## non-crystalline SiO2 layer over a non-crystalline InGaZnO4 underlayer, O atom (bonded to 1 Zn at 1.96 Å and 2 In at 2.09 to 2.11 Å; 1.5 Å from the defect's centre; 2.3 Å into the amorphous InGaZnO4 from the interface) at a Ga vacancy with added H (charge -2; 3.0 Å into the amorphous InGaZnO4 from the interface) in a stack
HSE06 ΔSCF results
remark: atoms' shifts narrowly missed their lab check; one small model of the interface; includes a wider rearrangement of the stack
O 1s chemical shift from the average binding energy in the bulk-like region of the amorphous InGaZnO4 in the absence of the defect: -0.48 eV

## one Ne atom on free-standing monolayer 1H-WS2 with a vacancy of one W and three of its S neighbours (cut from the upper face)
RPBE-D3(0) on r2SCAN+rVV10 geometries results
remark: r2SCAN+rVV10 missed its lab check on the few such cases measured; the defect has reconstructed, with an atom moved to another site; partly strain, at r2SCAN+rVV10's lattice constant
energy at the top of the permeation barrier, measured from the gas-phase level: 2.69 eV
penetration barrier from the upper-side physisorption minimum: 2.74 eV

## 4H-carborundum, vacancy on the C sublattice next to a vanadium atom occupying a Si lattice site, 4H polytype, charge +1, spin 1, on the hexagonal site of C and the hexagonal site of Si, about C3v symmetry, nucleus: C with 4 Si at 1.86 to 1.91 Å, 3.48 Å from the atom with the most spin, mean of 6 alike
HSE results
principal ¹³C hyperfine coupling constant of smallest magnitude: 0.88 MHz
intermediate-magnitude principal value of the ¹³C hyperfine tensor: 1.01 MHz
largest-magnitude principal component of the carbon-13 HFC tensor: 4.85 MHz
core spin-polarisation contribution to the ¹³C Fermi contact term: -1.12 MHz

## β-Si3N4 (space group P63/m), B on Si's site next to C on Si's site, net spin 2 μB at charge +1 and 1 μB at charge 0, in a metastable form at charge 0
HSE results
remark: such barriers missed their lab check, and real ones can be far lower
classical hole capture barrier at charge 0 from the configuration coordinate diagram: 0.00 eV
Marcus barrier for hole capture in charge state 0: 0.00 eV

## N2H4 adsorbed on germanium (100)-(2×1) terminated with one Cl per dimer atom, coverage 0.78 per nm², intact
r2SCAN+rVV10 results
remark: not checked against measurements
adsorption energy, negative when adsorption is favourable: -0.68 eV

## cubic C (carbon) (space group Fd-3m, #227), mode I cleavage on (311), cut between atomic planes 0.80 Å apart
r²SCAN results
unrelaxed separation energy at an opening displacement of 0.15 Å: 0.768 J/m²
unrelaxed separation energy at an opening displacement of 0.3 Å: 2.672 J/m²
unrelaxed separation energy at an opening displacement of 0.45 Å: 5.214 J/m²
unrelaxed separation energy at an opening displacement of 0.55 Å: 7.075 J/m²
unrelaxed separation energy at an opening displacement of 0.6 Å: 8.023 J/m²
unrelaxed separation energy at an opening displacement of 0.8 Å: 11.099 J/m²

## clean Cu(111) surface, N atom (bonded to H, N and C, and to Cu of the surface) of intact adsorbed tBuNHNH2, coverage 1.14 per nm²
r2SCAN ΔSCF on r2SCAN+rVV10 geometries results
remark: its lab check passed, but had no case like this
N 1s BE (vs. EF, one-point calibration to experiment): 400.55 eV

## monoclinic HfO2 (space group P21/c), La on Hf's site next to a vacancy of O, in its lowest form at each charge
DD-r2SCAN results
remark: not checked against measurements
lowest of the three principal elastic dipole components, charge -1, Fermi level pinned to the VBM (positive = lattice dilation): 5.6 eV
elastic dipole P_mid (intermediate eigenvalue, positive for outward expansion of the crystal), charge -1, EF = VBM: 15.0 eV
largest principal value of the elastic dipole tensor in charge state -1 with the Fermi level at the VBM (positive for lattice expansion): 22.1 eV

## interstitial H near the interface of amorphous HfO2 on amorphous SiO2, 3.4 Å into the amorphous SiO2 from interface 1, bonded to 1 O at charge +1, bonded to 1 Si at charge -1, Fermi level at the VBM of amorphous HfO2, against H2 molecules
HISS results
remark: one site in one model; not checked against measurements
defect formation energy in charge state +1: -3.06 eV
defect formation energy in charge state 0: 2.83 eV
defect formation energy in charge state -1: 5.47 eV

## a free-standing (101) film of 6 cation layers cut from tetragonal (P42/nmc) Hf0.5Zr0.5O2, indexed on a 3.6 × 3.6 × 5.2 Å cell, Hf and Zr in alternate planes, bare, doped with 1 Ce for Hf per 45 Å² cell, dopants in the second cation layer
one-shot HSE06 on r2SCAN+rVV10 orbitals and geometries results
remark: not checked against measurements; the k-mesh can miss a band edge
ionisation energy at the face closer to the dopants: 7.83 eV
ionization potential on the side away from the dopants: 7.89 eV
depth of the conduction band minimum below the vacuum level of the face near the dopants: 3.30 eV
electron affinity Eea of the film face away from the dopants: 3.35 eV
computed band gap (counting any surface states): 4.5 eV

## the reaction Ta((CH3)3CN)(N(CH3)2)3(NH3)* → Ta((CH3)3CN)(N(CH3)2)3* + NH3* on N-terminated ε-TaN(10-11)
harmonic transition-state theory on optB88-vdW//rev-vdW-DF2 results
remark: the same calculation in rev-vdW-DF2 missed its lab check on barriers; a pose with a barely broken bond is lower
log10 of the rate constant of the forward reaction in s⁻¹ at 200 °C: 10.5
log10 of the rate constant of the forward reaction in s⁻¹ at 300 °C: 11.0
log10 of the rate constant of the forward reaction in s⁻¹ at 400 °C: 11.4

## HfZrO4 (hafnium zirconate) (space group Pc, #7), Ti–Al complex (TiHf–AlHf), polar orthorhombic phase, Hf and Zr in alternate (001) planes, charge -2, spin 1/2, about C1 symmetry, nucleus: Ti with 6 O at 1.98 to 2.19 Å, part of the defect and with the most spin
PBEsol on HSE06 geometries results
remark: transition-metal guests' couplings missed their lab check; the orbital term is left out, and may be large
axial component of the ⁴⁷Ti hyperfine tensor, (A∥ − a_iso)/2: 13.4 MHz

## a-In-Zn-O (cation ratio In:Zn = 1:2), O atom (neighbours Zn at 1.91 Å (which has 3 O), Zn at 1.95 Å (4 O), Zn at 2.00 Å (4 O), Zn at 2.07 Å (5 O); 2.73 Å from the defect) at an O vacancy (charge 0; the missing O was bonded to 1 In and 3 Zn; nearest metals In at 1.9 Å, Zn at 2.0 Å, Zn at 2.5 Å, Zn at 2.6 Å and Zn at 3.3 Å), 1 eV broadening, energy scale calibrated to ZnO's measured peak
r2SCAN with half a core hole results
remark: not checked against measurements; a learned potential made the glass; the structure isn't a minimum in HSE06; includes a lasting rearrangement of the glass
O K-edge XANES peak height (absolute cross section, peak 1 of 3): 1.10 Mb
O K-edge XANES peak height (absolute cross section, 2nd of 3 peaks): 1.05 Mb
σ_peak (O K-edge XAS, peak 3 of 3): 0.69 Mb

## non-defect Al-O bond near the interface of a-SiO2 covered by a-Al2O3, 0.6 Å into the amorphous Al2O3 from interface 1, total charge 0, reaction: among the atoms of Al-O + HF, a step that breaks Al-O, Al-O, Al-F and O-H and forms Al-F, Al-F, O-H and O-H
r2SCAN+rVV10 results
remark: one path at one site in one model; a more direct path may be much lower; not checked against measurements
forward reaction barrier: 2.64 eV
reverse reaction barrier: 2.17 eV

## MoCp(CO)2(NO) adsorbed on Mo(321) precovered with 10.8 NH per nm², 1.67 nm² cell
optB88-vdW//rev-vdW-DF2 results
remark: the same calculation in rev-vdW-DF2 missed its lab check on clean surfaces; the surface itself rearranges; an adsorbed state may be short-lived; it may split as it lands
surface binding energy of the adsorbate, Eb (negative if bound): -1.85 eV

## CoSi2 (space group Fm-3m), free-standing 1.13 nm thick (110) film, 6 atomic layers, with 5 N atoms/nm² adsorbed in an ordered layer on the top face
r²SCAN results
remark: the adsorbed layer is unstable against desorbing as molecules
N height above the topmost atom of the film: 0.85 Å
shortest N–Si adsorbate–substrate distance: 1.66 Å

## amorphous InGaZnO_x (In/Ga/Zn molar ratio 1/3/6), O atom (bonded to 1 Ga and 3 Zn at 1.82 to 2.04 Å), defect-free, quenched sample 6
HSE06 on r2SCAN geometries results
remark: such values missed their lab check; a learned potential made the glass
nuclear quadrupole coupling constant C_Q of ¹⁷O: -3.21 MHz

## amorphous InGaZnO_x (In/Ga/Zn molar ratio 5/1/6), Ga atom (bonded to 4 O; 3.29 Å from the defect) at an O vacancy holding one H (charge +1; as H on metal; the missing O was bonded to 2 In and 2 Zn; nearest metals Zn at 2.0 Å, In at 2.1 Å, In at 2.1 Å, Ga at 3.7 Å and Ga at 3.7 Å)
r²SCAN results
remark: such values missed their lab check; a learned potential made the glass; includes a lasting rearrangement of the glass
⁷¹Ga quadrupolar coupling constant C_Q: -12.3 MHz
η (EFG): 0.40

## rearranged form of hydroxylated tetragonal SrTiO3(001), SrO-ended, with OH that bridge two Sr and lattice OH, after adsorbing 1.7 HF per nm², reaction HF(g) → HF(surface, split or whole), 1.21 nm² cell
rev-vdW-DF2//r2SCAN+rVV10 results
remark: not checked against measurements
mean differential reaction energy over the range from zero to this coverage: -1.66 eV
avg. reaction energy, initial coverage 0.8 nm⁻², final coverage as stated: -1.70 eV

## Ta substituting for Al at the Σ11 (113)[1-10] symmetric tilt grain boundary in L12 Al3Sc, one solute atom per 1.11 nm²
RPBE results
remark: not checked against measurements
Rice-Wang strengthening energy per solute atom (positive = strengthening, negative = embrittling), solute in its most stable site on either fracture surface: 0.25 eV

## interstitial B near the interface of HfO2/SiO2 on Si(001) (model 2), 0.0 Å into the amorphous SiO2 from interface 3, the second interface of SiO2 with HfO2, bonded to 2 O at charge +3, bonded to 2 Hf + 1 O at charge -1, Fermi level at the VBM of Si, against α-rhombohedral B
HISS results
remark: one site in one model; includes a wider rearrangement of the stack; not converged with the cell's size; its depth differs with its charge; not checked against measurements
defect formation energy in charge state +3: 1.26 eV

## thermal ALD of NiAl on Al-terminated NiAl(100) using Ni(iPr-amd)2 followed by Al(C2H5)3, doses: 10 Pa for 2 s then 100 Pa for 10 s, with 5 s purges, iPr-amd: N,N'-diisopropylacetamidinate
a mean-field microkinetic model on RPBE//rev-vdW-DF2 (worse than guessing on published processes) results
remark: this model missed its lab check; the model has no sink for the precursor's carbon, so any that stays limits growth; the cycles deposit an excess of the co-reactant's metal, with solid C favoured; the co-reactant alone keeps depositing its own metal
net Al growth per cycle at 400 °C: 17 atoms/nm²
net Ni growth per cycle at 400 °C: 0.00 atoms/nm²

## AlN(10-10), with one NH2 on each top Al and one H on each top N, band of the N-H stretch of weakly hydrogen-bonded NH bonded to three Al (one mode per cell) at the reacting site before the step N-H* + N-Hf(NH2)3* → (N)2Hf(NH2)2* + NH3 (earlier: HfCl4 binds at N-H and loses Cl as HCl, then NH3 replaces the grafted group's Cl with NH2, releasing HCl (three times)), 0.9 nm² cell
r2SCAN+rVV10 results
remark: rough for a hydrogen-bonded group
Morse-corrected vibrational frequency: 3213 1/cm

## gas-phase ligand-exchange TS for WH3Cl3 + SiH4 → WH4Cl2 + SiH3Cl, singlet path
ωB97X-D3(BJ) results
breaking tungsten–chlorine bond distance: 2.41 Å
Mayer bond order of the scissile tungsten–chlorine bond: 0.64
breaking silicon–hydrogen bond distance: 1.72 Å
Mayer bond order of the scissile silicon–hydrogen bond: 0.38
distance between the W and H atoms of the bond being made: 1.76 Å
Mayer bond order of the developing tungsten–hydrogen bond: 0.51